First-principles data

Within CHGNet 0.3.0 (machine-learned potential), Ba$_3$SrNi$_2$P$_2$O$_{12}$ (P-4m2, #115) is found to have a C$_{44}$ of 83.39 GPa, a ν$_{VRH}$ of 0.326, a longitudinal acoustic velocity (polycrystalline average) of 6.265 km/s, a transverse elastic wave velocity in the polycrystal of 3.182 km/s and a Debye temperature Θ$_D$ from the average sound velocity of 463.8 K.
Within DFT-HSE06, Be3HgSe4 (P-43m) is found to have a C$_{44}$ of 44.09 GPa, a ν$_{VRH}$ of 0.282, a longitudinal acoustic velocity (polycrystalline average) of 4.607 km/s, a transverse elastic wave velocity in the polycrystal of 2.539 km/s and a Debye temperature Θ$_D$ from the average sound velocity of 311.1 K.
TiCrFe$_2$Ir$_2$Al$_2$ (P-4m2, #115) was studied in SevenNet-l3i5 (machine-learned potential) (remark: not the ground state), where its C$_{44}$ equals 104.5 GPa, its ν$_{VRH}$ equals 0.356, its longitudinal acoustic velocity (polycrystalline average) equals 5.489 km/s, its transverse elastic wave velocity in the polycrystal equals 2.598 km/s and its Debye temperature Θ$_D$ from the average sound velocity equals 369.7 K.
Pb$_5$HgSe$_3$Te$_3$ (P3m1, #156) was studied in GFN1-xTB (tight binding), where its C$_{44}$ equals 86.60 GPa, its ν$_{VRH}$ equals 0.300, its longitudinal acoustic velocity (polycrystalline average) equals 3.940 km/s, its transverse elastic wave velocity in the polycrystal equals 2.106 km/s and its Debye temperature Θ$_D$ from the average sound velocity equals 232.1 K.
Within DFT-PBEsol, TiMnIrNi (P4$_2$/mmc, #131) (cell parameters taken from TiMnIrRu) is found to have a C$_{44}$ of 102.6 GPa and a largest local magnetic moment (spin contribution) of 3.473 μ_B.
Within BEEF-vdW, Cu (Fm-3m) is found to have a C$_{44}$ of 72.64 GPa, a ν$_{VRH}$ of 0.331, a longitudinal acoustic velocity (polycrystalline average) of 4.628 km/s, a transverse elastic wave velocity in the polycrystal of 2.327 km/s and a Debye temperature Θ$_D$ from the average sound velocity of 336.8 K. As measured, it has a C44 of 75.6 GPa (cubic, single crystal), a Poisson's ratio of 0.34 (fcc, 298 K), a longitudinal speed of sound of 4560 m/s, a transverse speed of sound of 2320 m/s (A1 (fcc)) and a Debye temperature of 315 K (3-layer polytype, calorimetric, Debye curve matched to heat capacity at half of 3R).
LaPbBi2 (P4/mmm) was studied in DFT-r2SCAN, where its C$_{44}$ equals 29.56 GPa, its ν$_{VRH}$ equals 0.379, its longitudinal acoustic velocity (polycrystalline average) equals 2.641 km/s, its transverse elastic wave velocity in the polycrystal equals 1.165 km/s and its Debye temperature Θ$_D$ from the average sound velocity equals 124.3 K.
Ru$_9$Rh (P-6m2, #187) was studied in SevenNet-0 (machine-learned potential), where its C$_{44}$ equals 33.54 GPa, its ν$_{VRH}$ equals 0.461, its longitudinal acoustic velocity (polycrystalline average) equals 5.107 km/s, its transverse elastic wave velocity in the polycrystal equals 1.377 km/s and its Debye temperature Θ$_D$ from the average sound velocity equals 194.1 K.
Within DFT-HSE06, TiAg$_2$Al (P4/mmm, #123) is found to have a C$_{44}$ of 72.22 GPa, a largest local magnetic moment (spin contribution) of 1.128 μ_B, a ν$_{VRH}$ of 0.322, a longitudinal acoustic velocity (polycrystalline average) of 4.736 km/s, a transverse elastic wave velocity in the polycrystal of 2.427 km/s and a Debye temperature Θ$_D$ from the average sound velocity of 316.0 K.
Within PET-OMat-S (machine-learned potential), NbAlMo$_6$ (P4/mmm, #123) is found to have a C$_{44}$ of 72.59 GPa, a ν$_{VRH}$ of 0.342, a longitudinal acoustic velocity (polycrystalline average) of 5.838 km/s, a transverse elastic wave velocity in the polycrystal of 2.859 km/s and a Debye temperature Θ$_D$ from the average sound velocity of 379.8 K.
Ni$_5$PdIn$_2$ (I4/mmm, #139) was studied in SevenNet-l3i5 (machine-learned potential), where its C$_{44}$ equals 73.09 GPa, its ν$_{VRH}$ equals 0.334, its longitudinal acoustic velocity (polycrystalline average) equals 4.679 km/s, its transverse elastic wave velocity in the polycrystal equals 2.339 km/s and its Debye temperature Θ$_D$ from the average sound velocity equals 325.9 K.
MoNi4 (I4/m) was studied in SevenNet-0 (machine-learned potential), where its C$_{44}$ equals 90.53 GPa, its ν$_{VRH}$ equals 0.381, its longitudinal acoustic velocity (polycrystalline average) equals 5.571 km/s, its transverse elastic wave velocity in the polycrystal equals 2.446 km/s and its Debye temperature Θ$_D$ from the average sound velocity equals 362.0 K.